Simulation summary

| Formula | System | Functional | Remark | Oxygen-17 quadrupolar coupling C_Q [MHz] | Asymmetry parameter η of the electric field gradient tensor |
|---|---|---|---|---|---|
| a-InGaZnO4 (low density, 5.24 g/cc) | O atom (bonded to 1 In and 2 Ga; 2.88 Å from the defect) at interstitial H (charge -1; as a hydroxyl; nearest metals Ga at 2.4 Å, Zn at 2.8 Å, In at 2.9 Å, Ga at 3.0 Å and Ga at 3.2 Å) | r2SCAN meta-GGA | such values missed their lab check; a learned potential made the glass; it may ionize in a larger cell; metals trap two of the electrons, and in HSE06 such forms are almost never as stable as charge +1; includes a lasting rearrangement of the glass | 4.30 | 0.66 |